First-principles data

Zr3PO (space group No. 148) was studied in MS0, where its volume equals 17.4 Å³/atom.

HgSnSe (space group No. 156) was studied in DFT-LDA, where its volume equals 24.6 Å³/atom.

Within PET-OMat-S (machine-learned potential), Fe6Cu3PdMn2 (space group No. 123) is found to have a volume of 11.9 Å³/atom.

Within hybrid DFT (HSE06), Hf5Ir4Co (space group No. 123) (remark: not the ground state) is found to have a volume of 17.3 Å³/atom.